Compound	Symmetry	Case	Functional	Result	measured
BaMgS2	Cmcm, No. 63	-	r2SCAN+rVV10	density 3.60 g/cm³; energy above competing phases 23 meV/atom; cohesive energy 4.60 eV/atom	-
FeMnO2	C2/m, No. 12	-	r2SCANh	band gap by r2SCANh 1.58 eV; excess of the least direct gap over the band gap by r2SCANh 0.04 eV	-
aluminum monophosphide	P-3m1, No. 164	-	r2SCAN+rVV10	volume 21.1 Å³/atom	-
Cl6TaTl	C2/c, No. 15	-	PBE	density 3.68 g/cm³; energy above competing phases -41 meV/atom; cohesive energy 3.70 eV/atom	-
Ca3F12Na2V2	C2/m, No. 12	-	r2SCAN+U	density 3.14 g/cm³; energy above competing phases 42 meV/atom	-
ordered Ta0.5Nb0.5Te2	P-3m1, No. 164	-	r2SCAN+D4	magnetisation 0.00 T; size of the spin polarisation at Fermi level 0.0 %	-
1T-CCl2Sc2	P-3m1, No. 164	-	diffusion Monte Carlo on cohesion (with LDA's fixed nodes)	cohesive energy by diffusion Monte Carlo 5.42 eV per atom	-
AlBeNaP2	P21/m, No. 11	-	HSE06	net magnetic moment 0.00 μB/atom	-
SrMgScF7	Cmc21	-	r2SCAN+rVV10	density 3.42 g/cm³; energy above competing phases 42 meV/atom; cohesive energy 5.56 eV/atom	-
cubic barium difluoride	-	-	r2SCAN	density 4.90 g/cm³; energy above competing phases -848 meV/atom; cohesive energy 5.45 eV/atom	density = 4.9 g/cm³ (single crystal, Ce-activated), cohesive energy = 5.31 eV per atom (heats of formation)
Cs3FeO3	C2/m, No. 12	-	r2SCAN+rVV10	formation energy -1.62 eV/atom	-
Lu3Pt5Al6	Immm	compare: mixture	PBE against the same mixture	energy in PBE above the mixture of its competing phases -3 meV per atom	-
Fe3K2LiSe4	Cm, No. 8	-	r2SCAN	largest atomic moment 3.26 μB; magnetisation 0.00 T; lead of parallel spins over the best other order -21.1 meV per magnetic atom	-
Gd2MgNi2	P4/mbm, No. 127	-	r2SCAN	bulk modulus 70 GPa	-
tetragonal AgCl2Cs	-	-	rev-vdW-DF2	density 4.20 g/cm³; energy above competing phases -5 meV/atom	-
AuCdNa	Pnma, No. 62	-	r2SCAN	density 8.06 g/cm³; energy above competing phases -31 meV/atom; cohesive energy 2.17 eV/atom; states at Fermi level 0.30 per eV per atom	-
LuMn4Y	F-43m, No. 216	-	r2SCAN	volume 19.6 Å³/atom	-
GaSiV6	Pm-3, No. 200	-	r2SCAN	net magnetic moment 0.29 μB/atom	-
CdNa2Se2	Cc, No. 9	metal: Na	r2SCAN+rVV10	reduction limit against Na 1.08 V; capacity for Na of the first step of reduction 169 mAh/g; oxidation limit against Na 1.78 V; capacity for Na of the first step of oxidation 28 mAh/g	-
BaCu2S4Ti	P2, No. 3	-	HSE06	computed least direct gap 2.67 eV	-
BCu2I5	C2, No. 5	-	r2SCAN+rVV10	density 5.32 g/cm³; energy above competing phases 68 meV/atom; cohesive energy 2.82 eV/atom	-
Gd2Mg2CuAg3	Pn-3m	-	PBE	density 7.29 g/cm³; energy above competing phases 28 meV/atom; cohesive energy 2.94 eV/atom; states at Fermi level 0.89 per eV per atom	-
molybdenum(III) fluoride	P63/mcm, No. 193	-	r2SCAN+U	net magnetic moment 0.00 μB/atom	-
Cl5CuK3	C2/c, No. 15	-	r2SCAN+rVV10	formation energy -1.77 eV/atom	-